Calculated properties

scalar-relativistic r2SCAN gives an isolated neutral Pt–Hg atom pair (most stable electronic state found, plus sign indicates excess positive charge on the Hg side) an electric dipole moment at an internuclear distance of 0.45 Å of 0.27 D, an electric dipole moment at an internuclear distance of 0.5 Å of 0.57 D, an electric dipole moment at an internuclear distance of 0.6 Å of 0.62 D, an electric dipole moment at an internuclear distance of 0.7 Å of 0.67 D, an electric dipole moment at an internuclear distance of 0.8 Å of 0.57 D and an electric dipole moment at an internuclear distance of 0.9 Å of 0.23 D.

r2SCAN+rVV10 predicts that the reaction O-H* + MoO2Br2 → O-MoO2Br* + HBr on amorphous SiO2 with 4.1 OH per nm² (1.45 nm² cell) (remark: one patch of a glass that a learned potential made; the slab has a lower form) has a r(Mo–O) for the bond formed, product structure of 1.90 Å.

RPBE predicts that Si at the Σ = 9 (114)[11̄0] symmetric tilt grain boundary in bcc Mo (solute coverage of 1.19 nm⁻²) (remark: the same calculation in r2SCAN missed its lab check) has a lowest segregation energy E_seg,min with respect to the most stable solute site in bulk Mo (negative if bound) of -1.18 eV.

transition-state theory on HSE06-D3(BJ)//r2SCAN+rVV10 predicts that the etch step (*Si)2(*SiH)Si(OH) + H2O(g) → (*Si)2Si(OH)2 + *SiH2 (H2O breaking the Si-Si dimer bond) on Si(100)-(2×1) bearing one H and one OH per dimer, with the OH groups lined up along one side of the row (A = 1.18 nm² per surface cell) (remark: r2SCAN+rVV10 missed its lab check on barriers) has a log10 of the reaction rate per free site (s⁻¹) from the gas at 1 Torr and 25 °C of -13.2, a log10 of the reaction rate per free site (s⁻¹) from the gas at 1 Torr and 250 °C of -6.9, a log10 of the reaction rate per free site (s⁻¹) from the gas at 1 Torr and 600 °C of -3.4, a log10 of the rate coefficient in s⁻¹ for crossing the activation barrier from the adsorbed state, 25 °C of -12.1, a log10 of the rate coefficient in s⁻¹ for crossing the activation barrier from the adsorbed state, 250 °C of -1.8 and a log10 of the rate coefficient in s⁻¹ for crossing the activation barrier from the adsorbed state, 600 °C of 3.7.